First-principles data

At the HSE06 at r2SCAN's lattice level, Be on Ga's site next to a vacancy of O in beta-Ga2O3 (C2/m) (charge -1, at a 6-fold site of Ga and a 3-fold site of O, C1 but nearly Cs symmetry) shows a mean distance from Be to 3 O neighbours (for the defect's Be) of 1.581 Å.